DFT results

Task: estimate the GAM result for GeHfTa (I4/mmm, #139).
Answer: average DOS within approximately ±0.4 eV of the Fermi level 0.447 states/eV per atom

Q: What does MS-B86bl give for Ba3Te6Ti2 (I4/mmm, #139)?
A: The average DOS within approximately ±0.4 eV of the Fermi level is 0.619 states/eV per atom, the spin polarization near the Fermi level is 84.90 % and the maximum local spin moment is 0.851 μB.

Q: What does HSE12s give for Ni3W (R-3m, #166)?
A: The average DOS within approximately ±0.4 eV of the Fermi level is 0.319 states/eV per atom, the spin polarization near the Fermi level is -21.40 % and the maximum local spin moment is 1.389 μB.

Q: What does DFT (r2SCAN) give for FeGaNbNi (I-4m2, #119)?
A: The average DOS within approximately ±0.4 eV of the Fermi level is 0.387 states/eV per atom, the spin polarization near the Fermi level is 17.47 % and the maximum local spin moment is 1.527 μB.